crystal	space group	system	experimental value	theory	remark	result
AlCuTe2	R3m	-	AlCuTe2 (chalcopyrite, I-42d): Debye temperature 303 K	MACE-MPA-0 (machine-learned potential)	-	elastic constant C44 14.45 GPa; Poisson's ratio (Hill average) 0.332; longitudinal speed of sound in a polycrystal 3.725 km/s; transverse speed of sound in a polycrystal 1.870 km/s; elastic Debye temperature 205.1 K
Cl4CsK2Tl	P2/m	+1.5% biaxial strain in the (010) plane	-	TASK	-	electron effective mass 1.80 m_e
4H-SZn	-	+1.8% shear strain between [0001] and [1-100]	unstrained SZn (hexagonal (C6v)): electron mass 0.28 m_e (single crystal)	GGA-PBEsol	-	electron effective mass 0.17 m_e
I4In3K	Cmmm	-	-	r²SCAN	doubtful	hole mass (harmonic mean over directions) 0.269 m_e
Bi3CoMn	Cmmm	+5.4% shear strain between [001] and [010]	-	PBEsol+DMFT	-	largest lasting moment of a d shell in the paramagnet 3.742 μB; largest instantaneous moment of a d shell 3.848 μB
PbHg6Te7	R3m	-	-	r²SCAN	-	lattice constant a 4.663 Å; lattice constant c 82.89 Å; density 7.354 g/cm³; mean distance to the nearest neighbour 2.866 Å
Na3CrBr6	P-31c	-	-	r²SCAN	-	lowest optical phonon at the zone centre (negative if imaginary) 26.89 cm⁻¹
F6LuV	Fm-3m	-	-	r²SCAN	doubtful: the average over energy may be far from the value at the Fermi level itself, and can even change the other way	density of states within about 0.2 eV of the Fermi level 0.940 states/eV per atom
AlIn2Sb3	Cm	-	-	HSE06@PBE	-	computed smallest direct gap 0.884 eV
AlCuRuZr	F-43m	-	-	GGA-PBEsol	-	volume 15 Å³/atom
FeHf3	Pm-3n	-	-	HSE	not the ground state	volume 20 Å³/atom
NbSi4Ti2V	Pmmm	-	-	vdW-DF2	-	volume 16 Å³/atom
AsNa2PSi	Ima2	-	-	PET-OMAD-S (machine-learned potential)	-	bulk modulus 30 GPa
CrIr6Ti	P4/mmm	-	-	SevenNet-l3i5 (machine-learned potential)	-	bulk modulus 321 GPa
KSbSr	P6_3/mmc	-	-	r²SCAN	-	electron effective mass 0.33 m_e
zinc-blende CdSe	F-43m	+2.25% uniaxial strain along [111]	unstrained CdSe (P63mc): hole mass 0.6 m_e; unstrained CdSe (sphalerite, F-43m): band gap 1.7 eV (300 K, direct)	HSE	-	computed smallest direct gap 1.416 eV; hole mass (harmonic mean over directions) 0.269 m_e; energy relative to the unstrained cell 2.738 meV/atom; uniaxial stress, positive in tension 1.421 GPa